1. HCOO(ads) → HCO(ads) + O(ads) on the Ru(10-15) surface: optB88-vdW//rev-vdW-DF2 (remark: not checked against measurements) reaction energy for separately adsorbed reactants and products -0.03 eV
2. reaction Mo(EtCp)2* + H* → Mo(EtCp)* + EtCpH* on Mo(110), EtCpH: 1-ethylcyclopentadiene: optB88-vdW//rev-vdW-DF2 (remark: this method puts whole depositions too far uphill) reaction energy for separately adsorbed reactants and products 0.74 eV